Calculated properties

crystal & space group & system & theory & remark & result \\
\hline
amorphous Si4O5N2 & - & reaction Si-N + HCl → Si-Cl + H-N of one molecule with one Si-N bond, at one 1.75 Å bond picked for a low transition state, with the attacked Si bonded to 2 O and 2 N, and the leaving N to 3 Si at angles of 115° and 129° to the bond, with the molecule beside it, before it reacts & r2SCAN+rVV10 & a learned potential made the glass & net atomic charge on the attacked Si (Bader) 3.17 e; partial charge (Bader) on the leaving N -2.30 e; Bader charge of the molecule-derived Cl -0.36 e; Bader charge of the transferred hydrogen 0.36 e \\
ordered Hf$_{0.5}$Zr$_{0.5}$O$_2$ & P2$_1$, #4 & strontium-on-zirconium substitution, an ordered alloy, with the pure elements as reservoirs & r2SCAN with HSE06 band edges & not checked against measurements & ΔH$_f$ (E$_F$ = E$_{VBM}$ + E$_g$/2) 4.04 eV; lowest-formation-energy charge state at midgap -2 e \\
GaAs (gallium(III) arsenide) & - & arsenic on the gallium site neighboring hydrogen at an interstitial site, charge 0, spin 1/2, about C3v symmetry, nucleus: As with 3 Ga at 2.43 Å, 4.06 Å from the atom with the most spin & DD-PBE0 on HSE06 geometries & this charge is never the stable one & spin-up minus spin-down electron count in the atom's Voronoi cell 0.072 electrons \\
AlEt3 adsorbed on Si(111), with one Cl on each top Si atom & - & coverage 0.87 per nm², intact & r2SCAN+rVV10 & - & shortest adsorbate-surface Al(ads)···Cl(surf) contact (non-bonded) 3.16 Å \\
surface reaction CCCHCHCO_ads → CCHCHCC_ads + O_ads on single-crystal Ir(100) & - & - & harmonic transition-state theory on optB88-vdW//rev-vdW-DF2 & the same calculation in rev-vdW-DF2 missed its lab check on barriers & log10(k$_f$/s⁻¹) at 200 °C 3.8; log10(k$_f$/s⁻¹) at 300 °C 5.3; log10(k$_f$/s⁻¹) at 400 °C 6.3; log10 of the site-normalized backward rate constant in s⁻¹ at unit coverages, 300 °C 7.7 \\
atomic Al adsorbed on Al/Ni-terminated NiAl(110) precovered with 5.3 Al(CH3) per nm² & - & 0.94 nm² cell & RPBE//rev-vdW-DF2 & the same calculation in rev-vdW-DF2 missed its lab check on clean surfaces & formation energy relative to Al(s) 0.26 eV; adsorption energy difference from the bare surface (positive if weaker) -0.07 eV \\
amorphous In-Zn-O with In:Zn = 5:1 & - & O atom (bonded to 2 In and 2 Zn; 3.72 Å from the defect) at an O vacancy holding one H (charge -1; as H on metal; the missing O was bonded to 3 In; nearest metals In at 1.9 Å, In at 2.0 Å, In at 3.4 Å, In at 3.5 Å and Zn at 3.5 Å) & HSE06 on r2SCAN geometries & such values missed their lab check; a learned potential made the glass; it may ionize in a larger cell; metals trap two of the electrons, and in HSE06 such forms are almost never as stable as charge +1 & ¹⁷O C_Q 3.82 MHz \\
perovskite-phase BaZrO$_3$ with Sc occupying 1 of the Zr sites and F occupying 1 of the O sites in 8 formula units & - & lowest arrangement found, stress-free, space group Pm, pseudocubic axes a ≤ b ≤ c & DFT-PBEsol & not checked against measurements; its symmetry isn't settled & unit-cell edge length a 4.162 Å; b-axis lattice constant 4.179 Å; cell parameter along the c axis 4.183 Å; formula-unit volume 72.75 Å³; mean interoctahedral B–X–B bond angle 171.7 deg \\
near-interface interstitial H atom in the Si$_3$N$_4$-on-GaN(1$\bar{1}$00) stack & - & 3.4 Å into the amorphous Si3N4 from interface 2, bonded to 1 N at charge +1, bonded to 1 Si at charge -1 & DFT-HSE06 & one site in one model; one charge is only metastable; not converged with the cell's size; this method missed its lab check; includes rebonding & ΔQ between the relaxed geometries of charge states +1 and -1 9.2 amu^½ Å \\
α-cristobalite SiO2(101) with 4.9 single silanols per nm² & - & reaction O-InEt2* + NH3 → O-InEt(NH2)* + C2H6 (co-reactant's ligand exchange; following O-H* + InEt3 → O-InEt2* + C2H6; the grafted In is bonded to one O and one OH of the surface), 1.63 nm² cell & r2SCAN+rVV10 & not checked against measurements & final-state energy with the by-product desorbed, referenced to the isolated reactants -0.64 eV; energy of the separated products relative to the separated reactants for the best site identified -0.73 eV; ΔE (separated reactants → adsorbed products, before desorption) -0.91 eV; desorption energy E$_{des}$ of the gaseous product 0.26 eV \\
Ge(100)-(2×1), with one H on each dimer atom & - & etch step (*Ge)GeH3 + *Ge-H → *Ge + *Ge + GeH4(g) (GeH4 leaving, with a neighbour's H; once the site has reacted with 2 H2), 1.28 nm² cell & transition-state theory on HSE06-D3(BJ)//r2SCAN+rVV10 & r2SCAN+rVV10 missed its lab check on barriers & lg(k/s⁻¹) for surmounting the energy barrier at 25 °C -12.0; lg(k/s⁻¹) for surmounting the energy barrier at 250 °C -0.9; lg(k/s⁻¹) for surmounting the energy barrier at 600 °C 5.0 \\
hexagonal La2O3 & P-3m1 & Fe on La's site, charge +3, spin 2, about C1 symmetry & r2SCAN on HSE06 geometries & this charge is never the stable one; a lower, rearranged state exists & summed spin population Σρ(Fe) 2.33 electrons; summed spin population Σρ(La) 0.03 electrons; summed spin population Σρ(O) 1.64 electrons \\
Rh (metallic rhodium) & Fm$\bar{3}$m, #225 & (111) cleavage with O occupying interstitial sites on the fracture plane, 4.0 O per nm² or 1 per 4 primitive cells of the plane, neutral cell, cut between atomic planes 2.19 Å apart & DFT-r2SCAN & not checked against measurements; r2SCAN probably overstates the clean faces' magnetism & change in relaxed ideal work of fracture per O atom (energy at the new surface minus that in the bulk, negative if embrittling) -3.20 eV; relative change in relaxed work of separation with respect to the pure crystal -45.1 %; energy per unit cross-sectional area to cleave into two relaxed surfaces 2.49 J/m2 \\
organosilicate glass (SiCOH) with one methyl group to three Si (modelled as Si30C10O55H30) & - & reaction Si-O + HBr → Si-Br + H-O of one molecule with one Si-O bond, mean over 3 typical bonds & PBE0-D3(BJ) on r2SCAN+rVV10 geometries & the same calculation in r2SCAN+rVV10 missed its lab check on reaction energies; the glass is a bond-switching model; at some sites the attacked bond doesn't fully break & product-state energy with the free molecule plus empty glass as the zero of energy (negative = more stable) 1.16 eV \\
one helium atom introduced into the amorphous TaN structure & - & in one cell, at the highest saddle of the easiest endless path, with nearby atoms N 1.92, Ta 1.93, N 1.94, Ta 2.02, Ta 2.05, N 2.13 Å away, without zero-point energy & PBEsol on rescaled r2SCAN geometries & not checked against measurements; the chain of hops may not join up in DFT; for H in metallic glasses such barriers are mostly above the measured ones; a learned potential made the glass & Q$_{perm}$ per atom, from He gas 4.29 eV; activation energy for diffusion Q$_d$ 3.74 eV \\
a Si dangling bond (backed by two Si and one O) near the interface of HfO2 on Si(001) & - & 0.4 Å into the Si from interface 1, the upper (001) face of Si against HfO2, total charge 0, reaction: Si• + HCl → Si-Cl + H & HISS & one path at one site in one model; the released atom ends up bonded, not free; an end point may not be fully relaxed; the path dips below its start; not checked against measurements & energy change from the isolated neutral dangling bond and gaseous HCl to the initial state 1.16 eV \\